tetragonal Zn5NbHf4 (P4/mmm) / HSE06 hybrid DFT (remark: doubtful: it includes the strain energy of another functional's geometry) / E_form: -0.1 eV/atom